Simulation summary

Formula, Space group, Method, Result
Cl7TeZr3, "P3m1, trigonal", r2SCAN+rVV10, occupied Cl 3p band center relative to the valence band maximum -4.69 eV
BiPt9Sc2, "P4/mmm, tetragonal", DFT (r2SCAN), interband ε_2 at 3 eV 25; interband ε_2 at 5 eV 8.7
B4NbTi3, "Pm, monoclinic", DFT (r2SCAN), volume-normalised absorption cross-section of a small spherical particle in water over 400–700 nm 12 μm²/μm³; volume-normalised absorption cross-section of a small spherical particle in water over 700–1350 nm 5.5 μm²/μm³
KLaO2, R-3m, DFT (r2SCAN), electron mass m* in the basal (ab) plane 0.96 m_e; electron mass parallel to the c-axis 0.69 m_e
AgCrSe2, "R-3m, rhombohedral", DFT (r2SCAN), ⟨V_Bader⟩(Ag) 19.3 Å3; ⟨V_Bader⟩(Cr) 10.9 Å3; ⟨V_Bader⟩(Se) 24.7 Å3
CsPO2S, P21/c, DFT (r2SCAN), energy above the ground-state hull 9 meV per atom; cohesive energy E_c 4.45 eV per atom; crystal density 3.12 g/cc
Al2Ge2Sr3, "C2/m, monoclinic", DFT (r2SCAN), 3p-projected electron count per Al site in the occupied bands 2.6; normalized first moment of the occupied Al 3p projected density of states about E_F -2.18 eV; 4s-projected electron count per Ge site in the occupied bands 1.6; normalized first moment of the occupied Ge 4s projected density of states about E_F -8.08 eV; 4p-projected electron count per Ge site in the occupied bands 3.6; normalized first moment of the occupied Ge 4p projected density of states about E_F -1.82 eV
N5Zr4, "I4/m, tetragonal", DFT (r2SCAN), atomic volume 13 Å3/atom